Simulation summary

Slack's formula on r2SCAN's elastic constants run on Ca₃Al₂O₆ (tricalcium aluminate) (R3̄) finished: phonon thermal conductivity at T = 300 K (Slack model) = 2.75 W m-1 K-1
Slack's formula on r2SCAN's elastic constants run on MgAlBO4 (Pnma) finished: phonon thermal conductivity at T = 300 K (Slack model) = 19.4 W m-1 K-1
Slack's formula on r2SCAN's elastic constants run on HgCdSeS (R3m) finished: phonon thermal conductivity at T = 300 K (Slack model) = 1.11 W m-1 K-1
Slack's formula on r2SCAN's elastic constants run on La2B4O9 (P-1) finished: phonon thermal conductivity at T = 300 K (Slack model) = 5.6 W m-1 K-1
Slack's formula on r2SCAN+U's elastic constants run on Mg₃NiO₄ (Pm3̄m) finished: phonon thermal conductivity at T = 300 K (Slack model) = 50.6 W m-1 K-1
Slack's formula on r2SCAN's elastic constants run on Ga₂SnTe (I4̄2d) finished: phonon thermal conductivity at T = 300 K (Slack model) = 4.6 W m-1 K-1
Slack's formula on r2SCAN's elastic constants run on RuP4 (C2221) finished: phonon thermal conductivity at T = 300 K (Slack model) = 42.2 W m-1 K-1
Slack's formula on r2SCAN's elastic constants run on cubic aluminum arsenide finished: phonon thermal conductivity at T = 300 K (Slack model) = 27.9 W m-1 K-1; vs experiment: thermal conductivity = 0.8 W/(cm K) (zincblende)